Simulation summary

Q: What does RPBE give for Hg₃Zn₂CdS₃Se₃ (P31m)?
A: The directional harmonic mean hole mass ⟨1/mh*⟩⁻¹ is 0.121 m_0.